r2SCAN run on WHfS₂Te₂ (P3̄m1, trigonal), (0001) biaxial strain, ε = -1% finished: average DOS within approximately ±0.4 eV of the Fermi level = 0.421 states/eV per atom
BLYP run on Pt₂Pd₈MgInGe₂ (I4/mmm, tetragonal), +3.6% biaxial strain in (001), no Poisson relaxation finished: average DOS within approximately ±0.4 eV of the Fermi level = 0.554 states/eV per atom